| compound | symmetry | method | result |
|---|---|---|---|
| C24H32CuN8O4S2 | P-1 | r²SCAN+rVV10 | occupation n_2p per C atom 2.7; occupied C 2p band centre relative to the VBM -5.19 eV; occupation n_2p per O atom 4.7; occupied O 2p band centre relative to the VBM -3.22 eV; occupation n_3p per S atom 4.3; occupied S 3p band centre relative to the VBM -1.71 eV |
| TlGeSbSe3 | P21/m | r²SCAN+rVV10 | occupation n_5s per Sb atom 1.9; occupied Sb 5s band centre relative to the VBM -8.29 eV; occupation n_5p per Sb atom 2.4; occupation n_4p per Se atom 4.4; occupied Se 4p band centre relative to the VBM -2.84 eV |
| ZnIn2Bi | P4/mmm | r²SCAN+rVV10 | occupation n_3d per Zn atom 10; zinc 3d band centre (filled states only, Fermi level at zero) -7.59 eV; occupation n_5s per In atom 1.5; indium 5s band centre (filled states only, Fermi level at zero) -4.69 eV; occupation n_5p per In atom 2.0; indium 5p band centre (filled states only, Fermi level at zero) -3.82 eV |
| ABW-type LiZnPO4·H2O | - | DFT-r2SCAN | occupation n_2p per O atom 5.1; occupied O 2p band centre relative to the VBM -2.90 eV |
| Y4RhTe2S | P2/m | r²SCAN+rVV10 | occupation n_5p per Te atom 4.6; tellurium 5p band centre (filled states only, Fermi level at zero) -3.83 eV; occupation n_3p per S atom 4.7; sulfur 3p band centre (filled states only, Fermi level at zero) -5.11 eV |
| La9InGe3S21 | R3 | DFT-r2SCAN | occupation n_5d per La atom 1.7; occupation n_4f per La atom 0.2; occupied La 4f band centre relative to the VBM -1.27 eV; occupation n_5s per In atom 0.9; occupied In 5s band centre relative to the VBM -6.18 eV; occupation n_5p per In atom 1.6 |
| L12 Pd3Cu | - | DFT-r2SCAN | occupation n_4d per Pd atom 9.3; palladium 4d band centre (filled states only, Fermi level at zero) -2.68 eV; occupation n_3d per Cu atom 9.8; copper 3d band centre (filled states only, Fermi level at zero) -2.07 eV |
| Zr2Nb4Ga3C3 | C2/c | DFT-r2SCAN | occupation n_4p per Ga atom 2.2; gallium 4p band centre (filled states only, Fermi level at zero) -2.91 eV; occupation n_2p per C atom 3.2; carbon 2p band centre (filled states only, Fermi level at zero) -4.33 eV |
| Cu4GaGe | Cmcm | DFT-r2SCAN | occupation n_4s per Ge atom 1.6; germanium 4s band centre (filled states only, Fermi level at zero) -8.97 eV; occupation n_4p per Ge atom 3.3; germanium 4p band centre (filled states only, Fermi level at zero) -4.11 eV |
| Ba3Pt2Ag2Zn4 | P-3m1 | DFT-r2SCAN | occupation n_3d per Zn atom 10; zinc 3d band centre (filled states only, Fermi level at zero) -7.51 eV |
| SrY3(BO3)4 | R32 | DFT-r2SCAN | occupation n_4d per Y atom 1.1; yttrium 4d band centre (filled states only, Fermi level at zero) -3.07 eV; occupation n_2p per B atom 1.0; boron 2p band centre (filled states only, Fermi level at zero) -4.11 eV; occupation n_2p per O atom 4.9; oxygen 2p band centre (filled states only, Fermi level at zero) -2.49 eV |
| Cs4As3 | Cmcm | r²SCAN+rVV10 | occupation n_5p per Cs atom 5.9; occupied Cs 5p band centre relative to the VBM -9.84 eV; occupation n_4s per As atom 1.7; occupied As 4s band centre relative to the VBM -9.91 eV; occupation n_4p per As atom 4.1; occupied As 4p band centre relative to the VBM -1.75 eV |